| compound | symmetry | case | method | remark | result |
|---|---|---|---|---|---|
| PdNiSi2 | Pmn21 | - | DFT-r2SCAN | doubtful | density of states within about 0.2 eV of the Fermi level 0.227 states/eV per atom |
| Sn4S2Se3Te3 | P3m1 | - | MACE-MPA-0 (machine-learned potential) | doubtful: it includes the strain energy of another functional's geometry | formation energy -0.2 eV/atom |
| tin germanide (SnGe) | P3m1 | under biaxial strain of -1% in the (0001) plane | DFT-PBEsol | - | energy relative to the unstrained cell 2.023 meV/atom; mean in-plane stress, positive in tension -1.010 GPa |
| Sn3Ge3N8 | R3 | - | PET-MAD-S 1.6 (machine-learned potential) | - | shear modulus (Hill average) 67.32 GPa; Young's modulus (Hill average) 175.6 GPa; elastic constant C11 250.4 GPa; elastic constant C12 93.06 GPa; elastic constant C13 88.63 GPa; elastic constant C33 311.8 GPa |
| InGa3O6 | R3 | -0.75% uniaxial strain along [0001] | PET-MAD-S 1.6+D3(BJ) (machine-learned potential) | - | volume 10 Å³/atom |
| Li2I3 | R-3c | at 8 GPa | DFT-PBEsol | - | lattice constant a 6.277 Å; lattice constant c 19.98 Å; density 5.768 g/cm³; mean distance to the nearest neighbour 2.690 Å; shortest distance from Li to its first shell of neighbours 2.690 Å; longest distance from Li to its first shell of neighbours 3.184 Å |
| InAlNSb | P-4m2 | - | DFT-r2SCAN | - | theoretical band gap 0.0 eV |
| SnSi2C3 | I-4m2 | +2.4% (001) biaxial strain, out-of-plane dimension fixed | DFT (LDA) | - | electron effective mass 0.28 m_e |